crystal, theory, electron barrier from the first layer into the second [eV], hole barrier from the first layer into the second [eV], calculated first layer's gap [eV], calculated second layer's gap [eV]
In0.375Ga0.625P/Al0.8125Ga0.1875As on GaAs0.875Sb0.125(001), HSE06 + spin-orbit coupling, 0.043, 0.067, 1.803, 1.913
"Si₁₋ₓGeₓ (x = 0.53125)/Si₁₋ₓGeₓ (x = 0.1875), pseudomorphic on Si₀.₇₅Ge₀.₂₅(001)", HSE06 + spin-orbit coupling, -0.201, 0.329, 0.879, 1.007